Computed values

Formula	Symmetry	System	Theory	Remark	Result
L12 Pd3Sn	Pm-3m	tin-site antimony, 1/8 substitution	PBEsol	-	calculated energy gap between occupied and unoccupied states 0.000 eV
gallium scandium aluminum arsenide (Ga4ScAlAs6)	Cm	neutral arsenic vacancy (site 4 of 6), 36-site supercell	HSE06	-	calculated energy gap between occupied and unoccupied states 0.387 eV; total magnetization of the cell 1 μB; maximum site-projected spin moment 0.084 μB
B2NP	Cm	neutral P vacancy (site 2 of 3), 36-atom cell	PBEsol	-	calculated energy gap between occupied and unoccupied states 0.000 eV
titanium tin sulfide (TiSnS4)	P-3m1	-	LDA	-	calculated energy gap between occupied and unoccupied states 0.073 eV
FeSi-type CoSi	-	-	HSEsol	-	calculated energy gap between occupied and unoccupied states 0.000 eV
Cd2Zn3Se3Te2	Cm	selenium-site bismuth (next to 4 Zn), 1/9 substitution	HSE06	doubtful: the step to a band edge, which was taken from another method's bands, may not hold here	calculated energy gap between occupied and unoccupied states 0.050 eV
WMoSe2Te2	P3m1	selenium-site phosphorus (next to 3 W), dopant: P, 12.5%	LDA	-	calculated energy gap between occupied and unoccupied states 0.000 eV
Ga2Al2As3Sb	R3m	-	PBEsol	-	calculated energy gap between occupied and unoccupied states 0.000 eV
Cd5Se2Te3	Cm	neutral antisite cadmium on the tellurium sublattice (site 3 of 3), 30-site supercell	HSE06@PBE	-	calculated energy gap between occupied and unoccupied states 0.734 eV
Ge3Si3N8	R3	neutral nitrogen self-interstitial, 28-site supercell	HSE06@PBE	-	calculated energy gap between occupied and unoccupied states 2.018 eV; total magnetization of the cell 1 μB; maximum site-projected spin moment 0.164 μB
Sn4Ge3Si5	Cm	neutral antisite germanium on the silicon sublattice (site 2 of 5), 36-site supercell	PBE0	doubtful	calculated energy gap between occupied and unoccupied states 1.318 eV
Ge2Si7C3	Cm	germanium-site arsenic (4-fold site), 1/6 substitution	rSCAN	-	calculated energy gap between occupied and unoccupied states 0.000 eV
SnBi2Sb2Te7	P-3m1	neutral antisite tin on the bismuth sublattice, 36-site supercell	PBE+D3(BJ)	-	calculated energy gap between occupied and unoccupied states 0.000 eV
alpha-Li3N	-	lithium-site nickel (6-fold site), 1/24 substitution	PBE	-	calculated energy gap between occupied and unoccupied states 0.000 eV
As2Te3	C2/m	arsenic-site germanium (next to 6 Te), 1/12 substitution	LDA	-	calculated energy gap between occupied and unoccupied states 0.000 eV
Ga2TeSe	P3m1	gallium-site germanium (site 4 of 4), 1/16 substitution	PBE0	doubtful: the step to a band edge, which was taken from another method's bands, may not hold here	calculated energy gap between occupied and unoccupied states 0.000 eV
In7GaSe8	Pm	P substituting for Se (site 8 of 8), 6.25% P	PBE+D3(BJ)	-	calculated energy gap between occupied and unoccupied states 0.000 eV
TaAsBr	-	neutral As vacancy in a sheet, 36-atom cell	PBE	-	calculated energy gap between occupied and unoccupied states 0.000 eV
In2AlP2As	P3m1	arsenic-site germanium, 1/4 substitution	r²SCANh	-	calculated energy gap between occupied and unoccupied states 0.000 eV
tin molybdenum sulfide (SnMoS4)	P-6m2	tin-site bismuth, 1/4 substitution	vdW-DF-cx	-	calculated energy gap between occupied and unoccupied states 0.000 eV
YAl5N6	P3m1	Pb substituting for Al (site 2 of 5), 1 in 15	HSE06	-	calculated energy gap between occupied and unoccupied states 1.041 eV; total magnetization of the cell 1 μB; maximum site-projected spin moment 0.195 μB
Hf3S4Se2	P-3m1	neutral interstitial hydrogen, 36-site supercell	PBE+D3(BJ)	-	calculated energy gap between occupied and unoccupied states 0.000 eV
GaB2As3	P3m1	Zn substituting for B (site 1 of 4), 1 in 16	PBE+D3(BJ)	doubtful	calculated energy gap between occupied and unoccupied states 0.000 eV
Hf2SnSiO8	I-4m2	Bi substituting for Hf (4-fold site), 1 in 4	B3LYP	-	calculated energy gap between occupied and unoccupied states 0.000 eV